Calculations on a P atom (bonded to 3 Cl, and to Ru of the surface) of intact adsorbed PCl3 on clean (110)-oriented RuAl surface (areal coverage of 1.00 per square nanometer) with r2SCAN ΔSCF on r2SCAN+rVV10 geometries (remark: its lab check passed, but had no case like this; at best metastable, as a reacted form is lower) yield a P 2p3/2 core-level binding energy relative to E_F (calibrated against one experimental peak) of 131.55 eV. Calculations on a P atom (in HP; bonded to H, and to 3 Rh of the surface) of reacted PH3 (split into HP (on Rh) and 2 × H (on Rh)) on Rh(111) (clean surface) (areal coverage of 1.01 per square nanometer) with RPBE ΔSCF on r2SCAN+rVV10 geometries (remark: its lab check passed, but had no case like this; other products may be lower) yield a P 2p3/2 core-level binding energy relative to E_F (calibrated against one experimental peak) of 129.34 eV. With r2SCAN ΔSCF on r2SCAN+rVV10 geometries, we obtain for a P atom (in HP; bonded to H, and to O and 2 Ir of the surface) of reacted PH3 (split into HP (on Ir and O), OH (with O from the slab, with no bond to the surface) and H (on Ir)) on (111) surface of iridium with 25% of its fcc hollows occupied by oxygen in a 2×2 superstructure (areal coverage of 0.98 per square nanometer) (remark: its lab check passed, but had no case like this; other products may be lower) a P 2p3/2 core-level binding energy relative to E_F (calibrated against one experimental peak) of 130.74 eV. With RPBE ΔSCF on r2SCAN+rVV10 geometries, we obtain for a P atom (in HP; bonded to H, and to 4 W of the surface) of reacted PH3 (split into HP (on W) and 2 × H (on W)) on W(110) (clean surface) (areal coverage of 0.88 per square nanometer) (remark: its lab check passed, but had no case like this; other products may be lower) a P 2p3/2 core-level binding energy relative to E_F (calibrated against one experimental peak) of 129.27 eV. With PBEsol ΔSCF on r2SCAN+rVV10 geometries, we obtain for a P atom (bonded to 3 H, and to Mo of the surface) of intact adsorbed PH3 on Mo(110) (clean surface) (areal coverage of 0.89 per square nanometer) (remark: its lab check passed, but had no case like this; at best metastable, as a reacted form is lower) a P 2p3/2 core-level binding energy relative to E_F (calibrated against one experimental peak) of 129.55 eV. With r2SCAN ΔSCF on r2SCAN+rVV10 geometries, we obtain for a clean (110)-oriented InP surface a P 2p3/2 core-level binding energy of an interior atom about 4 Å below the surface (relative to vacuum, calibrated against one experimental peak) of 133.32 eV. Calculations on a clean (110)-oriented GaP surface with r2SCAN ΔSCF on r2SCAN+rVV10 geometries yield a P 2p3/2 core-level binding energy of an interior atom about 4 Å below the surface (relative to vacuum, calibrated against one experimental peak) of 133.77 eV. With r2SCAN ΔSCF on r2SCAN+rVV10 geometries, we obtain for a P atom (in a molecule with no bond to the surface; bonded to 3 O and C) of intact adsorbed BuPO3H2 on amorphous SiO2 with 4.1 Si-CH3 per nm² (coverage 0.69 per nm²) (remark: its lab check passed, but had no case like this; one small patch, and a learned potential made the glass) a P 2p3/2 core-electron binding energy (CEBE) from the adsorbate-free substrate's vacuum level on a scale anchored to one measured line of 137.97 eV.